## B in place of one Al atom in the top plane of the Al-terminated RuAl(100) surface
r2SCAN+rVV10 on rescaled rev-vdW-DF2 geometries results
remark: the same calculation in rev-vdW-DF2 missed its lab check on pure metals; run without spin, though it may be magnetic
substitution energy (B taken from gaseous BH3 minus 3/2 H2, Al returned to solid Al): -0.46 eV
segregation energy (from the like site 5.8 Å deep, negative if this site is favored): -1.73 eV

## substitutional Ru at a lattice site 4.0 Å below the stepped Mo(321) surface
RPBE on rescaled rev-vdW-DF2 geometries results
remark: the same calculation in rev-vdW-DF2 missed its lab check on pure metals
substitution energy (Ru taken from solid Ru, Mo returned to solid Mo): 0.51 eV

## Ge_Al defect 2.1 Å beneath the Al/Co-terminated (110) surface of CoAl
RPBE on rescaled rev-vdW-DF2 geometries results
remark: the same calculation in rev-vdW-DF2 missed its lab check on pure metals
substitution energy (Ge taken from solid Ge, Al returned to solid Al): 0.66 eV
segregation energy (from the like site 4.1 Å deep, negative if this site is favored): -0.22 eV

## N_Ti defect 0.8 Å beneath the Si/Ti-terminated (210) surface of TiSi, axes b < c < a, N relaxes off the site
r2SCAN+rVV10 on rescaled rev-vdW-DF2 geometries results
remark: the same calculation in rev-vdW-DF2 missed its lab check on pure metals
substitution energy (N taken from gaseous NH3 minus 3/2 H2, Ti returned to solid Ti): 3.51 eV
segregation energy (from the like site 5.1 Å deep, negative if this site is favored): -0.68 eV

## Sc_Si defect 4.9 Å beneath the Ni/Si-terminated (111) surface of NiSi, b < a < c setting
BEEF-vdW on rescaled rev-vdW-DF2 geometries results
remark: the same calculation in rev-vdW-DF2 missed its lab check on pure metals
substitution energy (Sc taken from solid Sc, Si returned to solid Si): -0.03 eV

## Si-terminated (021) surface of C49-TiSi2 containing one Al-on-Ti point defect at a depth of 4.5 Å, axes a < c < b
RPBE on rescaled rev-vdW-DF2 geometries results
remark: the same calculation in rev-vdW-DF2 missed its lab check on pure metals; the real surface would probably be partly covered by its own adatoms; metastable, as a structure with a displaced host atom lies lower
substitution energy (Al taken from solid Al, Ti returned to solid Ti): 3.30 eV

## Si-terminated CoSi2(111) surface with one Si atom at 6.1 Å depth replaced by Mo
r2SCAN+rVV10 on rescaled rev-vdW-DF2 geometries results
remark: the same calculation in rev-vdW-DF2 missed its lab check on pure metals; the thin clean slab is slightly more stable with its upper planes slid
substitution energy (Mo taken from solid Mo, Si returned to solid Si): 0.65 eV

## substitutional Ge at a lattice site 0.7 Å below the stepped Rh(211) surface
rev-vdW-DF2 results
remark: this method missed its lab check on pure metals
substitution energy (Ge taken from solid Ge, Rh returned to solid Rh): -1.78 eV
segregation energy (from the like site 4.5 Å deep, negative if this site is favored): -1.25 eV

## substitutional Ge at a site 4.6 Å below the Pt(111) surface
BEEF-vdW on rescaled rev-vdW-DF2 geometries results
remark: the same calculation in rev-vdW-DF2 missed its lab check on pure metals
substitution energy (Ge taken from solid Ge, Pt returned to solid Pt): -0.84 eV

## substitutional Cl at a top-layer Si site of the Si-terminated PtSi(011) surface, lattice parameters b < a < c, Cl moves off the lattice site on relaxation
RPBE on rescaled rev-vdW-DF2 geometries results
remark: the same calculation in rev-vdW-DF2 missed its lab check on pure metals; metastable, as the impurity lies lower away from the site
substitution energy (Cl taken from gaseous HCl minus ½ H2, Si returned to solid Si): 0.24 eV
segregation energy (from the like site 5.1 Å deep, negative if this site is favored): -3.24 eV

## Sn_Ni defect 2.1 Å beneath the Al/Ni-terminated (110) surface of NiAl
rev-vdW-DF2 results
remark: this method missed its lab check on pure metals; metastable, as a structure with a displaced host atom lies over 1 eV lower
substitution energy (Sn taken from solid α-Sn, Ni returned to ferromagnetic solid Ni): 2.83 eV
segregation energy (from the like site 4.2 Å deep, negative if this site is favored): -0.80 eV

## Na-for-W substitution in amorphous W2N, unweighted average over sites
PBEsol on r2SCAN geometries results
remark: not checked against measurements; a learned potential made the glass
substitution energy (against bulk Na and bulk W): 2.62 eV